Calculated properties

Zr3TiFe2As3 [Amm2] was studied in DFT (r2SCAN), where its mean distance from Zr to its 11 nearest neighbours equals 2.909 Å.